Formula  Space group  Method  Remark  Alloy formation enthalpy from the Cmmm parent compounds Ta$_5$Pd and Ta$_5$Pt [meV atom⁻¹]
Ta10PdPt  C2/m  rev-vdW-DF2  doubtful: it includes the strain energy of another functional's geometry  -1.529